First-principles data

Formula & Case & Method & Remark & Reaction energy for chemisorption from the gas, with reaction at the surface (negative = exothermic) [eV] \\
\hline
Hf(NMe2)4 adsorbed on AlN(0001), with OH on three in four of the top Al atoms and H2O on the rest & coverage 1.00 per nm², reacted: HfC8H26N4 (with H2 from the surface, on O), 1 C-H bond opened and 1 N-H bond formed & ωB97M-V//r2SCAN+rVV10 & not checked against measurements; the slab has an unscreened polarization field; the surface is metastable, as it has a lower form; other products may be lower & -2.23 \\
Hf(NMe2)4 adsorbed on fluorinated anatase TiO2(001), with 4.7 terminal F per nm² & coverage 0.78 per nm², reacted: split into HfC6H18N3 (on F, O and Ti) and C2H6N (on Ti), 1 Hf-N bond opened & rev-vdW-DF2//r2SCAN+rVV10 & not checked against measurements; the real surface's reconstruction is left out; other products may be lower & -2.59 \\
Cp2Mg/Ti(0001), bare surface & coverage 0.84 per nm², reacted: split into MgC10H6 (on Ti) and 4 × H (on Ti), 4 C-H bonds opened & vdW-DF2 & the same calculation in r2SCAN+rVV10 missed its lab check; other products may be lower & -6.07 \\
SiHMe3 adsorbed on hydroxylated rutile SnO2(110), with 4.7 terminal OH and 4.7 bridging OH per nm² & coverage 0.78 per nm², reacted: split into SiC3H9 (on O) and OH (with O from the surface, unbound), 1 Si-H bond opened & RPBE-D3//r2SCAN+rVV10 & not checked against measurements; electrons probably enter the slab's conduction band, so it's sensitive to the cell and method; depends on the slab's thickness; other products may be lower & -1.15 \\
WCl$_5$ adsorbed on the hydroxylated (0001) surface of wurtzite ZnO with 5.6 bridging OH per nm² & coverage 0.92 per nm², reacted: WOCl5 (with O from the surface, on Zn) & ωB97M-V//r2SCAN+rVV10 & not checked against measurements; the slab has an unscreened polarization field; other products may be lower & -4.96 \\
GaMe3 adsorbed on Si(100)-(2×1), with one Br on each dimer atom & coverage 0.85 per nm², reacted: split into GaC2H6Br (with Br from the surface, unbound) and CH3 (on Si), 1 Ga-C bond opened & rev-vdW-DF2//r2SCAN+rVV10 & not checked against measurements; other products may be lower & -1.25 \\
SiMe3Cl adsorbed on hydroxylated α-Al2O3(0001), with 5.1 terminal OH and 5.1 bridging OH per nm² & coverage 0.73 per nm², reacted: split into SiC3H9 (on O) and Cl (on Al), 1 Si-Cl bond opened & rev-vdW-DF2//r2SCAN+rVV10 & not checked against measurements; other products may be lower & -1.36 \\
CF$_2$ on H-terminated Ge(110), all top-layer Ge dangling bonds capped by H & coverage 0.74 per nm², reacted: CHF2 (with H from the surface, on Ge) & r2SCAN+rVV10 & not checked against measurements; other products may be lower & -2.66 \\
ZnEt2 adsorbed on GaN(0001), with H on three in four of the top Ga atoms & coverage 0.95 per nm², reacted: split into ZnC2H5 (on H) and C2H5 (on Ga), 1 Zn-C bond opened & ωB97M-V//r2SCAN+rVV10 & not checked against measurements; the slab has an unscreened polarization field; other products may be lower & -2.18 \\
adsorption system of MoF$_6$ on hydroxylated In$_2$O$_3$(111) (bixbyite), 3.4 bridging OH nm^-2 & coverage 0.56 per nm², reacted: split into MoOF5 (with O from the surface, on In) and F (on In), 1 Mo-F bond opened & r2SCAN+rVV10 & not checked against measurements; other products may be lower & -3.15 \\
aniline adsorbed on α-cristobalite SiO2(101) with 4.9 OCH3 per nm² & coverage 0.61 per nm², reacted: split into C7H9N (with CH3 from the surface, unbound) and H (on O), 1 N-H bond opened & RPBE-D3//r2SCAN+rVV10 & not checked against measurements; other products may be lower & -1.00 \\
HBr on the monoclinic ZrO$_2$($\bar{1}$11) facet, hydroxylated with 2.3 terminal and 2.3 bridging OH per nm² and carrying 2.3 H$_2$O per nm² & coverage 0.75 per nm², reacted: split into Br (on Zr) and H (on O), 1 Br-H bond opened & r2SCAN+rVV10 & not checked against measurements; other products may be lower & -1.73 \\
acetic acid adsorbed on amorphous Si3N4 with 4.3 F and 4.3 NH per nm² & coverage 0.86 per nm², reacted: split into C2H3O2 (on Si) and H (on N), 1 O-H bond opened & RPBE-D3//r2SCAN+rVV10 & not checked against measurements; one small patch, and a learned potential made the glass; the surface is metastable, as it has a lower form; other products may be lower & -0.81 \\
ClF3 adsorbed on fluorinated bixbyite Y2O3(111), with 3.1 bridging F per nm² & coverage 0.52 per nm², reacted: split into F2Cl (on Y) and F (on Y), 1 Cl-F bond opened & r2SCAN+rVV10 & not checked against measurements; other products may be lower & -4.49 \\
XeF2 adsorbed on amorphous HfO2 with 6.7 F per nm² & coverage 0.84 per nm², reacted: split into Xe (unbound) and 2 × F (on Hf), 2 Xe-F bonds opened & ωB97M-V//r2SCAN+rVV10 & not checked against measurements; one small patch, and a learned potential made the glass; the surface is metastable, as it has a lower form; other products may be lower & -2.69 \\
PH3 adsorbed on bare TiC(100) & coverage 0.82 per nm², reacted: split into PH2 (on C and Ti) and H (on C), 1 P-H bond opened & RPBE & the same calculation in r2SCAN+rVV10 missed its lab check; other products may be lower & -0.71 \\
CF$_2$ on clean Re(0001) & coverage 0.95 per nm², reacted: split into CF (on Re) and F (on Re), 1 C-F bond opened & rev-vdW-DF2 & the same calculation in r2SCAN+rVV10 missed its lab check; other products may be lower & -3.86 \\
acetylacetone (enol) adsorbed on bare diamond(100), with symmetric dimers (2×1) & coverage 0.99 per nm², reacted: split into C5H7O2 (on C) and H (on C), 1 O-H bond opened and 1 C-O bond formed & r2SCAN+rVV10 & this method missed its lab check; other products may be lower & -6.08 \\
B$_2$H$_6$ adsorbate on a clean Cu$_2$O(111) substrate & coverage 0.81 per nm², reacted: 1 of its B on 1 Cu, 1 of its B on 1 O, 2 of its H on 1 Cu, rearranged, and in the adsorbate 1 B-H bond opened & rev-vdW-DF2//r2SCAN+rVV10 & not checked against measurements; other products may be lower & -1.24 \\
SiMe3(NMe2) adsorbed on amorphous Ta2O5 with 4.7 OH per nm² & coverage 0.79 per nm², reacted: SiC5H16N (with H from the surface, unbound) & r2SCAN+rVV10 & not checked against measurements; one small patch, and a learned potential made the glass; the surface is metastable, as it has a lower form; other products may be lower & -1.45 \\
Cp2Mg/Ta(110), bare surface & coverage 0.81 per nm², reacted: split into MgC10H8 (on Ta) and 2 × H (on Ta), 2 Mg-C and 2 C-H bonds opened & r2SCAN+rVV10 & this method missed its lab check; other products may be lower & -5.40 \\
F$_2$ on clean Pd(111) & coverage 0.95 per nm², reacted: split into 2 × F (on Pd), 1 F-F bond opened & rev-vdW-DF2 & the same calculation in r2SCAN+rVV10 missed its lab check & -4.33 \\
atomic N adsorbate on a free-standing single layer of MoSe$_2$ & coverage 0.66 per nm², reacted: SeN (with Se from the surface, on Mo) & HSE06-D3//r2SCAN+rVV10 & not checked against measurements; other products may be lower & -2.48 \\
ClF$_3$ on clean Ni(111) & coverage 1.20 per nm², reacted: split into Cl (on Ni) and 3 × F (on Ni), 3 Cl-F bonds opened & r2SCAN+rVV10 & this method missed its lab check & -10.65 \\